1. monoclinic Br2 Cl6 Pb3 V1 (C2/m): r2SCAN+U+rVV10 energy above hull (E_hull) 95 meV per atom, mass density 4.88 g cm⁻³, ΔEf with SOC -1.204 eV atom⁻¹
2. monoclinic Ba5 Bi5 O13 (C2): r2SCAN shifted to the HSE06 gap computed absorption edge offset above Eg 0.02 eV, absorption threshold for vertical transitions at α = 10 μm⁻¹ 2.63 eV, direct absorption coefficient at 589 nm 6.7 per μm, ideal solar cell efficiency η (thickness L = 0.5 μm, direct absorption) 30.0 %
3. monoclinic F6 Fr5 Tl1 (C2/m): r2SCAN shifted to the HSE06 gap long-wavelength limit of the optical refractive index n∞ 1.65, electronic dielectric constant 2.73, real refractive index (589 nm) 1.67, double refraction at long wavelengths 0.001, birefringence at 589 nm 0.001, Abbe's number 47
4. CsRbIn2I8 (R-3): r2SCAN+rVV10 electron effective mass in the ab plane 0.52 mₑ, electron effective mass along c 1.7 mₑ
5. β-Na₂MnP₂O₇: r2SCAN+U E_form -2.49 eV atom⁻¹
6. cubic Ca4 P6 Rh7 (Im3̄m): DFT-r2SCAN volume-normalised absorption cross-section of a small spherical particle in water over 400–700 nm 16 μm²/μm³, volume-normalised absorption cross-section of a small spherical particle in water over 700–1350 nm 4.8 μm²/μm³
7. Ta3WMo (C2/m): DFT-r2SCAN imaginary part of the interband dielectric function at 0.5 eV 73, imaginary part of the interband dielectric function at 0.75 eV 46, imaginary part of the interband dielectric function at 1 eV 31, imaginary part of the interband dielectric function at 1.25 eV 26, imaginary part of the interband dielectric function at 1.5 eV 22, imaginary part of the interband dielectric function at 2 eV 22
8. La6ScZn2 (C2/m): DFT-r2SCAN bulk modulus 34 GPa
9. Ti3GaB4 (Pmmm): DFT-r2SCAN ħω_p (intraband, unscreened) 3.13 eV, lowest principal unscreened plasma frequency 2.64 eV, lowest volume plasmon energy Ep 20.80 eV, solar absorptance αs (opaque) 46 %, visible light transmission (VLT) through a 10 nm film 25 %, hyperbolic bandwidth 0.00 eV
10. wurtzite-stannite Ag₂ZnGeS₄: DFT-r2SCAN mean atoms-in-molecules (AIM) basin volume for Ag 21.8 Å3, mean atoms-in-molecules (AIM) basin volume for Zn 13.3 Å3, mean atoms-in-molecules (AIM) basin volume for Ge 13.0 Å3, mean atoms-in-molecules (AIM) basin volume for S 25.4 Å3
11. tetragonal Al2 Mo1 O6 (P4₂/mnm): DFT-HSE06 computed smallest direct gap 2.21 eV, computed band gap in the presence of spin-orbit coupling 2.21 eV
12. trigonal As2 Cu2 La1 Sr1 (P3̄m1): DFT-r2SCAN cell volume per atom 21.9 Å³ per atom
13. tetragonal As1 Pd4 Sn3 Sr2 (P4̄m2): DFT-r2SCAN Pd 4d orbital occupancy per atom 9.4, band center ε_4d − EF of occupied Pd states -3.31 eV, Sn 5s orbital occupancy per atom 1.5, band center ε_5s − EF of occupied Sn states -7.54 eV, Sn 5p orbital occupancy per atom 2.9, band center ε_5p − EF of occupied Sn states -2.78 eV
14. monoclinic Mn3 O8 P2 (P2₁/c): r2SCAN+U mh at 16° to the (001) plane normal 1.8 mₑ, mh* (∥ b) 2.9 mₑ, effective mass of holes at 16° to the a-axis 6.2 mₑ
15. tetragonal Cu4 Hf1 Zn4 (I4/mmm): DFT-r2SCAN Hf 5d orbital occupancy per atom 3.7, band center ε_5d − EF of occupied Hf states -2.50 eV, Cu 3d orbital occupancy per atom 9.7, band center ε_3d − EF of occupied Cu states -3.38 eV, Zn 3d orbital occupancy per atom 10, band center ε_3d − EF of occupied Zn states -7.67 eV
16. orthorhombic Co10 La1 Zr1 (Pmmm): DFT-r2SCAN electric field gradient Vzz at La 10.7 ×10²¹ V/m², lanthanum electric field gradient (EFG) asymmetry parameter 0.65, La NQCC (absolute value) 53.4 MHz, frequency of the uppermost La NQR line 10.9 MHz, electric field gradient Vzz at Zr 11.0 ×10²¹ V/m², zirconium electric field gradient (EFG) asymmetry parameter 0.04